Computed values

Q: What does r²SCAN give for the neutral Alᵢ defect in monoclinic Al₂Ga₄NP₅ (C2, no. 5) (36-atom simulation cell)?
A: The largest shift of a host atom is 0.311 Å.

Q: What does r²SCAN give for the neutral Geᵢ defect in orthorhombic ordered Sn₀.₂₅Si₀.₂₅Ge₀.₅ (Pmn2₁, no. 31) (32-atom simulation cell)?
A: The largest shift of a host atom is 0.204 Å.

Task: estimate the GGA-PBEsol result for a neutral Bi-on-Pd antisite in Pd3Bi2S2 (R-3m) (28-atom cell).
Answer: largest shift of a host atom 0.399 Å

Task: estimate the GGA-PBE result for the neutral Pdᵢ defect in half-Heusler PdSbY (24-atom simulation cell).
Answer: largest shift of a host atom 0.067 Å

Task: estimate the GGA-PBEsol result for the neutral Pᵢ defect in tetragonal CoLiO₄P (I4̄, no. 82) (35-atom simulation cell).
Answer: largest shift of a host atom 1.604 Å

Q: What does GGA-PBEsol give for the neutral Va(K) defect in monoclinic Br₃H₂KO (Pc, no. 7) (28-atom simulation cell)?
A: The largest shift of a host atom is 1.077 Å.

Task: estimate the GGA-PBEsol result for the neutral Nᵢ defect in monoclinic Ir₃O₈Sn (P2/m, no. 10) (24-atom simulation cell).
Answer: largest shift of a host atom 0.730 Å

Task: estimate the r²SCAN result for the neutral Hfᵢ defect in orthorhombic HfO₈Sn₃ (C222, no. 21) (36-atom simulation cell).
Answer: largest shift of a host atom 1.732 Å